orthorhombic scandium copper germanide (Sc₃Cu₄Ge₄) (Immm), Li atom occupying a Cu lattice site (Li_{Cu}), Li doping level: 25% / OFR2 / average DOS within approximately ±0.4 eV of the Fermi level: 0.257 states/eV per atom
As2Se3 (C2/m), Nb substituting for As (3-fold site), 1 in 12 / HSE06 / calculated widest band gap in the vicinity of the Fermi level: 0.373 eV / calculated HOMO-LUMO gap: 0.000 eV; vs lab value: undoped As2Se3 (amorphous): optical gap 1.8 eV (approximate)
tetragonal CdZnPbGeAs₄ (I4̄) / LDA (remark: doubtful: it includes the strain energy of another functional's geometry) / E_f: 0.00 eV atom⁻¹
vanadium phosphide (VP₄), (001) slab, about 8 Å thick, with arsenic in place of the outermost phosphorus / BLYP (remark: doubtful: this method may have relaxed the cell to another structure than the given one) / average DOS within approximately ±0.2 eV of the Fermi level: 0.559 states/eV per atom
monoclinic Ga₆Al₂As₇Sb (Cm) / HSE06 / lattice constant a: 13.33 Å / lattice constant b: 8.092 Å / lattice parameter c: 7.002 Å / mass per unit volume: 4.919 g/cm3 / mean nearest-neighbour distance: 2.466 Å / conventional unit-cell parameter β: 90.01 degrees
tetragonal TiVIn intermetallic (I4mm) / PET-OMat-S (machine-learned potential) / arithmetic mean of the Voigt and Reuss shear moduli: 36.38 GPa / polycrystalline Young's modulus (Hill): 97.59 GPa / ΔH_mix relative to V₂In (I4/mmm) and Ti₂In (I4/mmm): 46.44 meV atom⁻¹ / Poisson's ratio (Voigt–Reuss–Hill average): 0.342 / aggregate compressional wave velocity V_P: 4.742 km s⁻¹ / v_t (polycrystal): 2.327 km s⁻¹
Cd4Hg2Se5Te (Cm) / HSE06 / E_f: -0.58 eV atom⁻¹
monoclinic TaGaOCl₄ (C2), 2D sheet, 1 ML / LDA / ionization potential: 7.16 eV
trigonal BaRhTeO₆ (P312), (112̄0) face, film thickness 10.5 Å / HSE06 / calculated band gap E_g: 2.42 eV
monoclinic PbCGe₂Si₆ (Cm) / PBEsol / ΔH_mix relative to CGeSi₃ (Imm2) and PbGeSi₃ (Imm2): 62.71 meV atom⁻¹
tetragonal Sc₃RhGa₂ intermetallic (P4/mmm), (110) face, film thickness 9.3 Å / PBEsol / average DOS within approximately ±0.2 eV of the Fermi level: 0.744 states/eV per atom
rhombohedral CdAlSbS (R3m), (112̄0) face, film thickness 10.6 Å / PBEsol / ionization potential: 5.15 eV